Calculated properties

Within rev-vdW-DF2 on r²SCAN+rVV10 geometries, the reaction Si-O + H2O → Si-OH + H-O of one molecule with one Si-O bond in Si₃₂C₁₆O₄₈H₃₂ model of organosilicate glass (SiCOH) in which one bridge in four is CH₂ (at the bond with the lowest-energy activated complex found) (remark: barely checked against measurements; the glass is a bond-switching model; probably about 0.2 eV too low, to judge by coupled cluster on molecules) is found to have an energy barrier relative to the most stable pre-reaction complex at the bond of 1.26 eV. hydrolysis of the Ge–O bond of Ge(OH)₃-OSi(OH)₃ (a cluster model of SiGe oxide) in aqueous solution (associative reaction in pure water with 3 more waters included explicitly) was studied in ωB97M-V/SMD//B3LYP-D4 (remark: this method missed its lab check), where its overall free-energy barrier ΔG‡ (25 °C, largest climb from the reactants or any earlier minimum) equals 50.1 kJ mol⁻¹ and its lg(k/s⁻¹) per bond from Eyring theory in pure H2O at 25 °C equals 4.0. Within ωB97M-V/SMD//B3LYP-D4, the aqueous cleavage of the Zn-O bond of Zn(OH)(H2O)2-OZn(OH)(H2O)2 (a cluster model of an oxide of In, Ga, Zn or Sn, such as IGZO or ITO) by water (helped by NH3) (3 additional explicit water molecules, 1 M etchant, hydrolysis) (remark: this method missed its lab check; includes the metal's uptake of water; the metal may hold too few waters; forms with a further bridge, which can be much lower, were left out) is found to have an electronic energy of the pre-reaction complex with respect to the separated reactants of -89.0 kJ mol⁻¹, an E_el(TS) − ΣE_el(isolated reactants) for Zn–O cleavage of -52.8 kJ mol⁻¹ and an electronic energy of the product complex relative to the isolated reactants of -66.1 kJ mol⁻¹. an isolated pair of neutral Na and In atoms (lowest electronic state found, relative to the separate atoms) was studied in scalar-relativistic MP2 (remark: not checked against measurements), where its E_int at R = 1.8 Å equals 4.475 eV, its E_int at R = 2 Å equals 2.229 eV, its E_int at R = 2.2 Å equals 0.930 eV, its E_int at R = 2.4 Å equals 0.205 eV and its E_int at R = 2.6 Å equals -0.180 eV. Within LAK on r²SCAN geometries, an O atom (bonded to 2 In and 1 Ga; 2.03 Å from the defect) at interstitial H (charge +1; as a hydroxyl; nearest metals In at 2.6 Å, In at 2.7 Å, In at 2.8 Å, Ga at 2.9 Å and In at 3.5 Å) in amorphous indium gallium oxide with an atomic In:Ga ratio of 3:1 (remark: such values missed their lab check; a learned potential made the glass) is found to have a ¹⁷O quadrupole coupling constant (C_Q) of 3.17 MHz. Within RPBE//rev-vdW-DF2, O–O bond breaking (O₂* → 2 O*) on Ru(0001) at an acac precoverage of 2.5 per nm² (1.59 nm² cell, acac: acetylacetonate) (remark: the barrier may be far too high, as the top wasn't joined to the reactant; no saddle, as the path falls straight to the products; the top lies below the separated reactants or products) is found to have an energy of the highest point on the proposed reaction path with respect to the isolated adsorbed products of 3.72 eV. Within HSE06-D3//r²SCAN+rVV10, C2H6 adsorbed on fluorinated β-Ga2O3(010), with 2.9 terminal F and 8.7 bridging F per nm² (coverage 0.73 per nm², intact) (remark: not checked against measurements; the surface is metastable, as it has a lower form) is found to have a ΔE_ads (negative means binding) of -0.34 eV. Within ωB97M-V/C-PCM//B3LYP-D4, Si–O bond cleavage in Si(OSiH₃)₃-OH (SiO₂ cluster model) by HF with HCl in aqueous solution (3 extra explicit H2O, [preassociated etchant] = 1 M, associative alternative to the lowest-energy path found) (remark: this method missed its lab check) is found to have an overall free-energy barrier ΔG‡ (25 °C, largest climb from the reactants or any earlier minimum) of 73.4 kJ mol⁻¹. atomic O adsorbed on Ge(100)-(2×1), with one Cl on each dimer atom (0.78 adsorbates per nm²) was studied in r²SCAN+rVV10 (remark: not checked against measurements; a bond of the surface opens), where its ΔE_ads (negative means binding) equals -5.47 eV and its adsorption energy relative to ½ O₂ equals -2.64 eV. the gas-phase addition of BH₃ to MoO₂I₂ to form MoH(O)(BH₂O)I₂ was studied in ωB97M-V//ωB97X-D3(BJ) (remark: not checked against measurements; one step's saddle wasn't found in DFT), where its ΔH_TS (298 K, singlet, step 2 of 2, vs. separated reactants) equals -68.7 kJ mol⁻¹. An O atom (bonded to 2 In, 1 Ga and 1 Zn; 3.53 Å from the defect) at an O vacancy (charge 0; the missing O was bonded to 1 In and 3 Ga; nearest metals Ga at 1.8 Å, Ga at 2.3 Å, Ga at 2.3 Å, In at 2.4 Å and Ga at 3.6 Å) in amorphous-phase InGaZnO₄ was studied in LAK on r²SCAN geometries (remark: such values missed their lab check; a learned potential made the glass; it may ionize in a larger cell), where its ¹⁷O quadrupole coupling constant (C_Q) equals -2.79 MHz. the (314̄1) twin grain boundary in WC-structured WC was studied in DFT-r2SCAN, where its radius of the largest sphere that contains no nucleus equals 2.02 Å.